{"compound": "KBeSb", "space_group": "P6_3/mmc", "method": "EV93", "directional harmonic mean hole mass ⟨1/mh*⟩⁻¹ [m_0]": 0.292}
{"compound": "Sc6Ni2PdZn3", "space_group": "Cmmm", "method": "vdW-DF-cx", "remark": "doubtful: it includes the strain energy of another functional's geometry", "formation energy referenced to the P4/mmm phases of Sc2NiZn and Sc2PdZn [meV per atom]": 5.713}
{"compound": "MgWRh2", "space_group": "P4/mmm", "method": "DFT-HSE06", "near-Fermi-level density of states (DOS, window half-width ≈ 0.2 eV) [states/eV per atom]": 0.487, "average electron speed at the Fermi level [10⁵ m/s]": 6.459}
{"compound": "Hf2Se3Te", "space_group": "P3m1", "system": "-1.5% axial strain in the [1-100] direction", "method": "SOGGA", "near-Fermi-level density of states (DOS, window half-width ≈ 0.2 eV) [states/eV per atom]": 0.197}